Computed values

RuMnSr4O8 (space group Cmmm, no. 65) / r2SCAN+U shifted to the HSE06 gap / a-axis refractive index at 589 nm: 2.45 / refractive index along the b axis at 589 nm: 2.30 / refractive index n_c at 589 nm: 2.44
CoMgSr3O6 (space group C2/c, no. 15) / r2SCAN+U shifted to the HSE06 gap / n at 589 nm along the indicatrix axis 26° from the crystallographic c axis: 2.15 / refractive index along the b axis at 589 nm: 2.17 / real part of the refractive index at 589 nm with the electric field 30° off the a axis: 2.24